DFT results

SnSi2O6 [C222], (001)-plane biaxial strain: -0.8% / HSE06@PBE / calculated minimum direct band gap: 5.131 eV
BaAg2Se2 [P-3m1], on the lattice of BaAg2S2 / HSEsol / calculated minimum direct band gap: 1.655 eV